## SrGaAs in Pnma
r2SCAN+rVV10 results
(ρλ)_max (worst transport axis): 681 ×10⁻¹⁶ Ω m²

## Sr3Au2In9 in Immm
r2SCAN results
(ρλ)_max (worst transport axis): 27.5 ×10⁻¹⁶ Ω m²

## PdGa4 in P-421c
r2SCAN results
(ρλ)_max (worst transport axis): 19.0 ×10⁻¹⁶ Ω m²

## PtAuGa in Imm2
r2SCAN results
(ρλ)_max (worst transport axis): 19.4 ×10⁻¹⁶ Ω m²

## Hf2ZrIr3 in Cmmm
r2SCAN results
(ρλ)_max (worst transport axis): 12.2 ×10⁻¹⁶ Ω m²

## Sc4MgC2Sb in P-6m2
r2SCAN results
(ρλ)_max (worst transport axis): 304 ×10⁻¹⁶ Ω m²

## SnTe2Se in Cmcm
r2SCAN+rVV10 results
(ρλ)_max (worst transport axis): 124 ×10⁻¹⁶ Ω m²

## Nb3S4 in C2/m
r2SCAN results
(ρλ)_max (worst transport axis): 488 ×10⁻¹⁶ Ω m²

## ThCr2Si2-type NdCo2Si2
r2SCAN results
(ρλ)_max (worst transport axis): 18.9 ×10⁻¹⁶ Ω m²

## ZnGaAl in Amm2
r2SCAN results
(ρλ)_max (worst transport axis): 8.80 ×10⁻¹⁶ Ω m²

## Fe4Ir2GaSi in P-4m2
r2SCAN results
(ρλ)_max (worst transport axis): 12.1 ×10⁻¹⁶ Ω m²
transport spin polarization Pt: 57 %

## Sc3MgAg4 in P4/mmm
r2SCAN results
(ρλ)_max (worst transport axis): 12.0 ×10⁻¹⁶ Ω m²

## Ca2NiZn2 in C2/m
r2SCAN results
(ρλ)_max (worst transport axis): 23.7 ×10⁻¹⁶ Ω m²

## FePtP in P4/nmm
r2SCAN results
(ρλ)_max (worst transport axis): 80.8 ×10⁻¹⁶ Ω m²

## LaCoAl in C2/m
r2SCAN results
(ρλ)_max (worst transport axis): 33.2 ×10⁻¹⁶ Ω m²

## Cu3GeBr2F6 in C2/m
r2SCAN+U results
(ρλ)_max (worst transport axis): 232 ×10⁻¹⁶ Ω m²
transport spin polarization Pt: -100 %